Computed values

LAK on r²SCAN geometries predicts that an O atom (bonded to 1 In, 2 Ga and 1 Zn at 1.85 to 2.60 Å) in amorphous InGaZnO4 of low density (5.53 g/cm³) (defect-free, quenched sample 3) (remark: such values missed their lab check; a learned potential made the glass) has a NQCC C_Q for ¹⁷O of -3.10 MHz.